Computed values

hydrogen at an interstitial site near the junction of monoclinic-phase HfO2(001) and amorphous SiO2, 4.7 Å into the monoclinic HfO2 from interface 1, bonded to 1 O at charge +1, bonded to 3 Hf at charge -1, Fermi level at the VBM of monoclinic HfO2, against H2 molecules by r²SCAN (remark: one site in one model; the H stays a proton, with its electrons on the stack's own atoms; not checked against measurements) => formation energy of the 0 charge state 2.64 eV
N-for-Se substitution in suspended single-layer GeSe with puckered (phosphorene-like) structure by HSE (remark: such sites, shapes and spins missed their lab check) => net magnetic moment from spin at q = +1 0.0 μB, dNN(N–Ge), q = +1 1.75 Å, N Bader charge, charge state +1 -1.51 e, net magnetic moment from spin at q = 0 1 μB, dNN(N–Ge), q = 0 1.84 Å, N Bader charge, charge state 0 -1.56 e
polar Pca2₁ phase of ZrO2 with 3.12 cat.% Sn, stress-free, one SQS (Zr31SnO64), homogeneous switching, polar layers become spacers and spacers become polar by GGA-PBEsol (remark: not checked against measurements; another path to the same state is lower) => energy barrier for polarization reversal 96.2 meV per formula unit
vacant O site in amorphous In–Ga–Zn oxide (In:Ga:Zn = 2:3:1), 174-atom model no. 1 by HISS (remark: a learned potential made the glass; not checked against measurements) => depth of the thermodynamic transition level ε(+2/0) below the CBM, using the most stable site for each charge 0.19 eV
isolated system of one neutral silicon atom and one neutral tantalum atom, most stable electronic state found, E = 0 for the dissociated atoms by scalar-relativistic MP2 (remark: not checked against measurements; lacks spin-orbit coupling, which matters here; less sure, as one determinant describes the pair poorly) => interaction energy at a separation of 1.4 Å 18.95 eV, interaction energy at a separation of 1.8 Å 0.159 eV
LaRhSi (space group P213), r2SCAN-relaxed structure by r²SCAN => average Fermi velocity 3.86 ×10⁵ m/s
interstitial-type H defect near the boundary of non-crystalline Al2O3 on non-crystalline InGa3Zn2O8, site in a-InGa3Zn2O8 at 0.9 Å from interface no. 1, bound to 1 O in the +1 state and to 1 Ga plus 1 Zn in the -1 state, Fermi energy at the a-InGa3Zn2O8 valence band edge, vs. H2 molecules by r²SCAN (remark: one site in one model; its depth differs with its charge; not checked against measurements) => formation energy of the -1 charge state 2.95 eV
amorphous SiO2 with 4.1 OH per nm², full inhibitor layer of (dimethylamino)trimethylsilane (bound by SiMe3(NMe2) + H* → SiC3H9* + C2H7N), 1.45 nm² cell, 2.8 molecules per nm² by r²SCAN+rVV10 (remark: one patch of a glass that a learned potential made; the slab has a lower form) => maximum pinhole diameter after loss of the most weakly bound molecule 5.1 Å, fraction of surface area covered by the molecules' vdW spheres 0.79, maximum pinhole diameter 3.2 Å, mean height of the topmost atoms of the molecules above the surface 3.1 Å